Calculated properties

hcp Pr (P63/mmc); r2SCAN; per-atom electron population of the occupied Pr(5d) states 2.2; Pr 5d-band center vs. EF (occupied states) -0.89 eV
V5RhPt4 (P4/mmm); r2SCAN; per-atom electron population of the occupied V(3d) states 3.9; V 3d-band center vs. EF (occupied states) -1.86 eV; per-atom electron population of the occupied Rh(4d) states 8.2; Rh 4d-band center vs. EF (occupied states) -3.19 eV; per-atom electron population of the occupied Pt(5d) states 8.8; Pt 5d-band center vs. EF (occupied states) -4.34 eV
Li2NiCoF6 (R3); r2SCAN+U; per-atom electron population of the occupied Ni(3d) states 8.1; mean energy of the filled nickel 3d states measured from the valence band edge -2.53 eV; per-atom electron population of the occupied Co(3d) states 7.1; mean energy of the filled cobalt 3d states measured from the valence band edge -2.11 eV; per-atom electron population of the occupied F(2p) states 5.8; mean energy of the filled fluorine 2p states measured from the valence band edge -3.95 eV
Pt5AuZn6 (Cmmm); r2SCAN; per-atom electron population of the occupied Pt(5d) states 9.3; Pt 5d-band center vs. EF (occupied states) -3.52 eV; per-atom electron population of the occupied Au(5d) states 9.7; Au 5d-band center vs. EF (occupied states) -5.41 eV; per-atom electron population of the occupied Zn(3d) states 10; Zn 3d-band center vs. EF (occupied states) -7.61 eV
YMg11Zn (C2/m); r2SCAN; per-atom electron population of the occupied Y(4d) states 2.8; Y 4d-band center vs. EF (occupied states) -1.19 eV; per-atom electron population of the occupied Zn(3d) states 10; Zn 3d-band center vs. EF (occupied states) -7.50 eV
Co7Al3 (C2/m); r2SCAN; per-atom electron population of the occupied Co(3d) states 7.8; Co 3d-band center vs. EF (occupied states) -2.75 eV; per-atom electron population of the occupied Al(3p) states 2.6; Al 3p-band center vs. EF (occupied states) -4.27 eV
Cu6TiMoSe8 (P-42m); r2SCAN; per-atom electron population of the occupied Se(4p) states 4.6; Se 4p-band center vs. EF (occupied states) -3.83 eV
Cr2MnGaN (Pmm2); r2SCAN; per-atom electron population of the occupied Ga(4p) states 2.6; Ga 4p-band center vs. EF (occupied states) -3.21 eV; per-atom electron population of the occupied N(2p) states 4.3; N 2p-band center vs. EF (occupied states) -5.97 eV
Ac(OH)2Br (P21/m); r2SCAN; per-atom electron population of the occupied Ac(6d) states 1.1; mean energy of the filled actinium 6d states measured from the valence band edge -2.33 eV; per-atom electron population of the occupied Ac(5f) states 0.4; mean energy of the filled actinium 5f states measured from the valence band edge -1.98 eV; per-atom electron population of the occupied O(2p) states 4.8; mean energy of the filled oxygen 2p states measured from the valence band edge -2.47 eV
ordered Hf0.8Zr0.2Ru (P4/mmm); r2SCAN; per-atom electron population of the occupied Hf(5d) states 2.8; Hf 5d-band center vs. EF (occupied states) -3.12 eV; per-atom electron population of the occupied Zr(4d) states 2.9; Zr 4d-band center vs. EF (occupied states) -3.01 eV; per-atom electron population of the occupied Ru(4d) states 7.4; Ru 4d-band center vs. EF (occupied states) -2.91 eV
CsTl2RhF6 (P21/c); r2SCAN; per-atom electron population of the occupied Rh(4d) states 7.1; mean energy of the filled rhodium 4d states measured from the valence band edge -1.80 eV; per-atom electron population of the occupied F(2p) states 5.6; mean energy of the filled fluorine 2p states measured from the valence band edge -4.18 eV
C16H11N5O7 (P-1); r2SCAN+rVV10; per-atom electron population of the occupied C(2p) states 2.7; mean energy of the filled carbon 2p states measured from the valence band edge -5.15 eV; per-atom electron population of the occupied H(1s) states 0.7; mean energy of the filled hydrogen 1s states measured from the valence band edge -6.16 eV; per-atom electron population of the occupied O(2p) states 4.4; mean energy of the filled oxygen 2p states measured from the valence band edge -3.44 eV
Cr2Fe5 (I4/mmm); r2SCAN; per-atom electron population of the occupied Cr(3d) states 5.1; Cr 3d-band center vs. EF (occupied states) -2.85 eV; per-atom electron population of the occupied Fe(3d) states 6.7; Fe 3d-band center vs. EF (occupied states) -2.68 eV
FeAs3O9 (Cc); r2SCAN+U; per-atom electron population of the occupied Fe(3d) states 5.6; mean energy of the filled iron 3d states measured from the valence band edge -5.51 eV; per-atom electron population of the occupied As(4s) states 0.5; mean energy of the filled arsenic 4s states measured from the valence band edge -9.13 eV; per-atom electron population of the occupied As(4p) states 1.2; mean energy of the filled arsenic 4p states measured from the valence band edge -5.07 eV
LaIn2Bi2 (Cmcm); r2SCAN+rVV10; per-atom electron population of the occupied Bi(6s) states 1.7; Bi 6s-band center vs. EF (occupied states) -10.80 eV; per-atom electron population of the occupied Bi(6p) states 3.3; Bi 6p-band center vs. EF (occupied states) -2.41 eV
Y3Cu4Ge2 (P-62m); r2SCAN; per-atom electron population of the occupied Ge(4p) states 3.3; Ge 4p-band center vs. EF (occupied states) -2.24 eV